Simulation summary

tetragonal AlInZr$_{2}$(100) (I$\bar{4}$m2, tetragonal), 8.3 Å film
functional: DFT-HSE06
density of electronic states g(E) within roughly 0.2 eV on either side of the Fermi level: 0.594 states/eV per atom

tetragonal V$_{2}$Ti$_{2}$ZrN$_{5}$(001) (I4/mmm, tetragonal), 10.6 Å film
functional: DFT-r2SCAN
density of electronic states g(E) within roughly 0.2 eV on either side of the Fermi level: 0.648 states/eV per atom